At the r²SCAN with half a core hole level, an O atom (neighbours Ga at 1.89 Å (which has 4 O), Ga at 1.94 Å (4 O), Zn at 2.03 Å (4 O), Zn at 2.10 Å (5 O)) in amorphous InGaZnO4 of low density (5.24 g/cm³) (defect-free, quenched sample 2, 1 eV broadening, energy scale calibrated to ZnO's measured peak) (remark: not checked against measurements; a learned potential made the glass) shows a maximum cross-section σ_max of the 1st of 2 O K-edge absorption peaks of 1.54 Mb and an O K-edge XAS peak cross-section (peak 2 of 2) of 0.52 Mb.